With r²SCAN, we obtain for Ca2MgSe3 (space group P-3m1, No. 164) a volume of 24.2 Å³/atom. With HISS, we obtain for Y2ZnNi3 (space group R-3m, No. 166) a volume of 16.1 Å³/atom. With PBEsol, we obtain for ordered Ga0.5In0.5P (space group C2/m, No. 12) a volume of 22.7 Å³/atom. Calculations on BeZnGe2As4 (space group I-4, No. 82) with HSE06 yield a volume of 21.2 Å³/atom.